compound; space group; case; method; remark; energy relative to its best terrace site [eV]
Ru (ruthenium); P6_3/mmc, No. 194; atomic hydrogen adsorbed on the (0001) surface, unreconstructed, with the A step (close-packed, with a square microfacet), on the vicinal (01-19) surface with terraces 10.5 Å wide on average, between A and B steps in turn, one H per 8.1 Å of step, with H at the step, in an fcc hollow, bonded to 1 Ru of the step's foot and 2 Ru of the terrace; RPBE on rescaled PBEsol geometries; not checked against measurements; 0.05
Cu; Fm-3m; adsorbed atomic H on the (100) surface, unreconstructed, with the step along [011], on the vicinal (9 -1 1) surface with terraces 11.4 Å wide, one H per 7.6 Å of step, with H at the step, bonded to 1 Cu of the step's edge and 2 Cu of the step's foot; r2SCAN+rVV10 on rescaled PBEsol geometries; not checked against measurements; 0.10
Ag (silver); Fm-3m, No. 225; atomic sulfur adsorbed on the (111) surface, unreconstructed stepped (332) surface, 13.2 Å wide terraces, close-packed B steps with triangular microfacets, S adsorbed in hcp hollows at the terrace center every 8.6 Å parallel to the step, each bound to 3 terrace Ag; RPBE on rescaled PBEsol geometries; not checked against measurements; 0.05
Pt (platinum); Fm-3m, No. 225; atomic hydrogen adsorbed on the (111) surface, unreconstructed vicinal (557) surface, close-packed A-type steps (square microfacet), terrace width 13.6 Å, one H per 8.3 Å of step length, H at a mid-terrace fcc hollow site, bound to 3 terrace Pt atoms; RPBE on rescaled PBEsol geometries; "not checked against measurements; a single point with large forces left, so relaxing it would change the energy"; 0.04
Rh (rhodium); Fm-3m, No. 225; atomic oxygen adsorbed on the (111) surface, unreconstructed vicinal (332), close-packed B-type steps (triangular microfacet), terrace width 12.3 Å, one O per 8.0 Å of step length, O in an fcc site at the step, bound to 2 step-edge and 1 terrace Rh; r2SCAN+rVV10 on rescaled PBEsol geometries; "not checked against measurements; run without spin, though the metal is nearly magnetic"; -0.15
Ni (nickel); Fm-3m, No. 225; atomic sulfur adsorbed on the (111) surface, unreconstructed (557) vicinal, 12.0 Å wide terraces bounded by close-packed A steps (square microfacets), S in mid-terrace hcp hollows with 3 bonds to terrace Ni, adsorbates 7.3 Å apart parallel to the steps; r2SCAN+rVV10 on rescaled PBEsol geometries; "not checked against measurements; a single point with large forces left, so relaxing it would change the energy"; 0.06